First-principles data

| formula | case | functional | C$_{Q}$(²⁵Mg) [MHz] | Voronoi spin population of the atom [electrons] |
|---|---|---|---|---|
| rocksalt MgO | Na incorporated on the Mg sublattice complexed with N incorporated on the O sublattice (Na$_{\mathrm{Mg}}$–N$_{\mathrm{O}}$), charge -1, spin 1/2, about C4v symmetry, nucleus: Mg with 5 O at 2.09 to 2.14 Å and 1 N at 2.12 Å, 2.12 Å from the atom with the most spin, mean of 4 alike | DD-PBE0 on HSE06 geometries | -5.40 | -0.002 |